{"compound": "amorphous Si₃N₄, surface groups: 4.3 NH₂/nm² + 4.3 NH/nm²", "system": "reaction aniline → NHPh* + H* (by N-H scission, opening one of the surface's Si-N bonds), 1.16 nm² periodic slab model", "method": "r2SCAN+rVV10", "remark": "its edge-sharing tetrahedra may be unusually reactive; one patch of a glass that a learned potential made; the slab has a lower form", "d(H–N) of the new bond in the product [Å]": 1.01, "d(N–Si) of the new bond in the product [Å]": 1.76}
{"compound": "clean TiN (100) facet", "system": "reaction SiMe2(nBu)(NMe2) → C8H20NSi* + H* (by C-H scission, with the H going to the surface's N; SiMe2(nBu)(NMe2) = butyl(dimethylamino)dimethylsilane), 1.16 nm² periodic slab model", "method": "r2SCAN+rVV10", "d(H–N) of the new bond in the product [Å]": 1.03}